Simulation summary

Q: What does DFT (r2SCAN) give for Si on In's site next to interstitial H in bixbyite In2O3 (Ia-3) (charge +2, C1 symmetry, local vibrational mode: the 5th highest of 7) (remark: its lab check passed, but had no case like this)?
A: The isotope shift of the harmonic wavenumber (³⁰Si in place of ²⁸Si at the defect's Si) is -7.7 cm-1 and the isotope shift of the harmonic wavenumber (¹⁸O in place of ¹⁶O at an O 1.70 Å from the defect's Si) is -6.2 cm-1.

Task: estimate the DFT (r2SCAN) result for an O atom (bonded to 3 In and 1 Zn at 1.96 to 2.41 Å) in amorphous mixed oxide of indium, gallium and zinc in the atomic proportions 4:2:3 (quenched structure 6, no defects) (remark: such values missed their lab check; a learned potential made the glass).
Answer: quadrupole coupling C_Q of ¹⁷O 2.62 MHz and field-gradient asymmetry η 0.36

Q: What does r2SCAN+SOC give for NbNiAs (Pnma) (structure optimized with r2SCAN, axes chosen so that c > a > b)?
A: The product ρλ of resistivity and mean free path (constant mean free path, along a) is 48.9 ×10⁻¹⁶ Ω m², the product ρλ of resistivity and mean free path (constant mean free path, along b) is 53.2 ×10⁻¹⁶ Ω m², the product ρλ of resistivity and mean free path (constant mean free path, along c) is 47.4 ×10⁻¹⁶ Ω m² and the product ρλ of resistivity and mean free path (constant mean free path, from the conductivity's mean over directions) is 49.7 ×10⁻¹⁶ Ω m².

Q: What does DFT (r2SCAN) give for a Zn atom (with a share of the trapped electrons; neighbours O at 2.06 and 2.08 Å; nearest metal Zn at 2.53 Å; 1.34 Å from the defect) at an O vacancy holding one H (charge -1; as H on metal; the missing O was bonded to 2 Ga and 2 Zn; nearest metals Zn at 1.3 Å, Zn at 1.6 Å, Ga at 2.3 Å, In at 2.8 Å and Ga at 3.2 Å) in amorphous InGaZnO4 (cooled at 3 K/ps) (remark: a learned potential made the glass; it may ionize in a larger cell; metals trap two of the electrons, and in HSE06 such forms are almost never as stable as charge +1)?
A: The gain of s electrons in the atom's sphere (relative to the same atom without the defect) is 0.13.

Task: estimate the DD-PBE0 on r2SCAN geometries result for amorphous Si2N2O with one added Na atom (total charge +1, sample mean over the set of cells) (remark: not checked against measurements; a learned potential made the glass; the guest binds to a flaw of the glass in some cells).
Answer: barrier to migrate 10 Å from its lowest site 2.42 eV

Task: estimate the hybrid DFT (HSE06) result for an O vacancy (charge +1; the missing O was bonded to 2 Ga and 2 Zn; nearest metals Ga at 1.8 Å, Zn at 1.9 Å, Ga at 2.4 Å, Zn at 2.4 Å and Ga at 3.5 Å) in amorphous mixed oxide of indium, gallium and zinc in the atomic proportions 1:3:6 (remark: not checked against measurements; a learned potential made the glass).
Answer: energy relative to the mean of the two neighbouring charge states (positive if this form is never stable) 0.70 eV

Task: estimate the DFT (r2SCAN) result for an In atom (bonded to 5 O and 1 H; to 5 O without the defect; 1.97 Å from the defect) at an O vacancy holding one H (charge -1; as H on metal; the missing O was bonded to 1 In, 2 Ga and 1 Zn; nearest metals Zn at 1.8 Å, In at 2.2 Å, Ga at 2.4 Å, Ga at 3.1 Å and Zn at 3.4 Å) in amorphous mixed oxide of indium, gallium and zinc in the atomic proportions 1:2:1 (remark: not checked against measurements; a learned potential made the glass; it may ionize in a larger cell; metals trap two of the electrons, and in HSE06 such forms are almost never as stable as charge +1; without the cell's charged background, about 0.2 eV higher per unit of positive charge; with the core hole its sign may differ).
Answer: initial-state In 1s binding-energy shift (relative to its element's mean in the defect-free film) 0.09 eV and initial-state In 1s binding-energy shift (relative to the same atom without the defect) -0.20 eV

Q: What does ωB97M-V/SMD//B3LYP-D4 give for the aqueous-phase F⁻ attack that cleaves the Si–N bond of the SiN_x model cluster Si(NH2)2F-NHSiH3 (6 extra explicit H2O, [etchant] = 1 M, associative alternative to the lowest pathway found) (remark: this method missed its lab check; ωB97M-V's Si-N barriers are far below those from measured etch rates)?
A: The Gibbs energy barrier at 25 °C (largest rise from the reactants or any minimum reached first) is 62.8 kJ/mol.

Q: What does optB88-vdW//rev-vdW-DF2 give for the reaction CH3CHC* → CH2CHC* + H* on Ni/Si-terminated NiSi(010) (axes b < a < c) (remark: not checked against measurements)?
A: The reaction energy (each species adsorbed separately) is -0.21 eV.

Task: estimate the ωB97M-V//PBE0-D3(BJ) result for the gas-phase reaction YCl2Br → YCl2 + Br (remark: not checked against measurements).
Answer: bond dissociation enthalpy at 298 K 446.3 kJ/mol, Gibbs energy of reaction at 298 K and 1 bar 409 kJ/mol, Gibbs energy of reaction at 500 K and 1 bar 382 kJ/mol and Gibbs energy of reaction at 700 K and 1 bar 355 kJ/mol

Task: estimate the rev-vdW-DF2 result for an adlayer of C2H5 on Al-terminated RuAl(100) (1.07 nm² cell) (remark: not checked against measurements).
Answer: mean formation energy per adsorbate (0.9 per nm², against CH4(g) and H2(g)) 0.75 eV, mean formation energy per adsorbate (2.8 per nm², against CH4(g) and H2(g)) 0.75 eV, mean formation energy per adsorbate (3.7 per nm², against CH4(g) and H2(g)) 0.75 eV, mean formation energy per adsorbate (4.7 per nm², against CH4(g) and H2(g)) 0.79 eV, mean formation energy per adsorbate (5.6 per nm², against CH4(g) and H2(g)) 0.85 eV and mean formation energy per adsorbate (6.5 per nm², against CH4(g) and H2(g)) 1.01 eV

Task: estimate the B2GP-PLYP-D3(BJ)//ωB97X-D3(BJ) result for the gas-phase dissociative electron attachment e⁻ + HCOOMe → CH3OCO + H⁻ (parent molecule: methyl formate) (remark: not checked against measurements).
Answer: thermochemical threshold energy at 0 K 3.62 eV

Task: estimate the hybrid DFT (HSE06) result for B on Si's site next to P on Si's site in α-quartz SiO2 (P3221) (charge +1, spin 1/2, about C1 symmetry, nucleus: O with 2 Si at 1.61 to 1.62 Å, 4.47 Å from the atom with the most spin).
Answer: principal ¹⁷O hyperfine value (smallest in size) -0.81 MHz, principal ¹⁷O hyperfine value (middle in size) -1.00 MHz, principal ¹⁷O hyperfine value (largest in size) -13.0 MHz and core-polarization part of the isotropic ¹⁷O hyperfine coupling 3.17 MHz

Q: What does scalar-relativistic Hartree-Fock give for a free pair of neutral arsenic and molybdenum atoms (lowest potential curve found, separated-atom asymptote set to zero) (remark: not checked against measurements)?
A: The interaction energy (0.3 Å apart) is 8755.6 eV, the interaction energy (0.35 Å apart) is 5877.5 eV, the interaction energy (0.4 Å apart) is 4074.4 eV, the interaction energy (0.45 Å apart) is 2944.1 eV, the interaction energy (0.5 Å apart) is 2161.2 eV and the interaction energy (0.6 Å apart) is 1138.8 eV.

Task: estimate the r2SCAN+rVV10 with PBEsol's Born charges and ε∞ result for TiO2:Al (rutile, 2 Al_Ti + 1 V_O in 8 f.u.) (monodomain (001) epilayer, 0% biaxial strain, most stable arrangement identified, sp. gr. Cm, ideal rutile crystal axes a ≤ b, constant-strain conditions at 0 K) (remark: this method missed its lab check; undoped rutile TiO2 comes out much too soft).
Answer: mean static permittivity 42.0, static permittivity normal to the film 67.2, static permittivity along a 29.4, static permittivity along b 29.4 and static permittivity along c 67.2

Q: What does DFT (LDA) give for Ta/N co-doped SrTiO3 perovskite (1 Ta replacing Ti and 1 N replacing O per 8 f.u.) (most favorable arrangement found, cell and ions relaxed, space group P1, referred to pseudo-cubic axes a ≤ b ≤ c) (remark: not checked against measurements; the cell is polar, so this may be a frozen ferroelectric's response; omits the quantum motion that keeps real SrTiO3 non-polar; includes local shifts around the defects)?
A: The ionic polarization from formal charges is 7.8 μC/cm².

Task: estimate the DFT (r2SCAN) result for vacancy-mediated vanadium diffusion on the Ir sublattice in Ir (path: the lowest for long-range travel) (remark: a rival form or path lies close; the same calculation in PBEsol missed its lab check).
Answer: migration volume (positive if pressure raises the barrier) 3.2 Å³, slope of the migration barrier with tensile biaxial strain in the (111) plane (minimum over orientations) -183 meV/%, slope of the migration barrier with tensile biaxial strain in the (111) plane (maximum over orientations) -86 meV/%, slope of the migration barrier with tensile strain under uniaxial stress along [100] (minimum over orientations) -153 meV/% and slope of the migration barrier with tensile strain under uniaxial stress along [100] (maximum over orientations) 26 meV/%

Q: What does rev-vdW-DF2 give for the loss of one O atom from adsorbed POF3 to the Rh(111) surface, leaving PF3* and O* (remark: this method missed its lab check)?
A: The activation barrier from the adsorbed reactant is 0.11 eV and the energy of the transition state relative to the gas-phase reactant is -0.38 eV.

Q: What does r2SCAN with HSE06 band edges give for P at the Ta position (PTa) in Ta3N5 (Cmcm) (occupying 8f with 6 N neighbours averaging 2.09 Å, P at -0.37 eV and Ta at -1.68 eV relative to the elemental phases) (remark: not checked against measurements)?
A: The formation energy with Fermi level at valence band top (charge +4) is -1.12 eV, the formation energy with Fermi level at valence band top (charge +3) is -0.23 eV, the formation energy with Fermi level at valence band top (charge 0) is 2.57 eV, the formation energy with Fermi level at valence band top (charge -1) is 5.14 eV and the formation energy with Fermi level at valence band top (charge -2) is 7.39 eV.

Q: What does HISS give for a substitutional chlorine impurity (Cl_O) in amorphous In-Ga-Zn-O of composition In:Ga:Zn = 2:1:1 (O site originally coordinated by Ga (1.84 Å), Zn (1.86 Å) and In (2.14 Å), EF at the CBM, referenced to ½Cl2 and ½O2) (remark: a learned potential made the glass; not checked against measurements; one site in one model)?
A: The formation energy (charge -1) is 2.20 eV.

Q: What does RPBE//r2SCAN+rVV10 give for the reaction H* + H* → H2(g) (recombinative desorption) at two neighbouring top atoms (C-H and C-H) on H-covered diamond(111) (cell area 0.88 nm²) (remark: r2SCAN+rVV10 missed its lab check on barriers; a spin crossing wasn't calculated; a structure isn't fully relaxed)?
A: The reverse barrier (from the adsorbed products) is 0.15 eV.

Task: estimate the r2SCAN ΔSCF on r2SCAN+rVV10 geometries result for a C atom (in C9H24HfN3; bonded to 3 H and C; one of 3 alike) of the adsorbed product of the step O-H* + Hf(NEtMe)4 → O-Hf(NEtMe)3* + HNEtMe on monoclinic HfO2(-111) hydroxylated to 2.3 bridged and 2.3 terminal OH groups/nm² (surface concentration Γ = 0.76 nm⁻²) (remark: not checked against measurements; the product may have lower forms).
Answer: core-level C 1s binding-energy shift (relative to C bonded to 3 H and C in gaseous Hf(NEtMe)4) -0.15 eV, initial-state part of the C 1s shift (relative to C bonded to 3 H and C in gaseous Hf(NEtMe)4) 0.57 eV and final-state (screening) part of the C 1s shift (relative to C bonded to 3 H and C in gaseous Hf(NEtMe)4) -0.72 eV

Q: What does DFT (PBEsol) give for a H adatom on W(110) (remark: the same calculation in r2SCAN+rVV10 missed its lab check on barriers)?
A: The hopping diffusion barrier in the easiest direction is 0.092 eV and the hopping diffusion barrier in the second easiest direction is 0.223 eV.

Q: What does ωB97M-V/SMD//B3LYP-D4 give for the transition state in the aqueous cleavage of the Ta-O bond of TaO(OH)2-OTaO(OH)2 (a cluster model of Ta2O5) by acid hydrolysis with H3O⁺ (no further explicit waters, etchant at 1 mol/L, hydrolysis; at this point: Ta-O breaks)?
A: The Ta-O Wiberg bond order (bond to the leaving group) is 0.07, the intrinsic atomic orbital charge on the central Ta is 2.13 e and the intrinsic atomic orbital charge on the leaving O is -0.78 e.